DFT results

bare monoclinic HfO2(-111), Si atom (in SiH3; bonded to 3 H, and to O of the surface) of reacted trisilylamine (split into SiH3 (on O) and H6NSi2 (on Hf)), coverage 0.76 per nm² / r2SCAN ΔSCF on r2SCAN+rVV10 geometries (remark: its lab check passed, but had no case like this; other products may be lower) / EB(Si 2p3/2) (adsorbate-free surface E_vac = 0, calibrated to one experimental line): 106.66 eV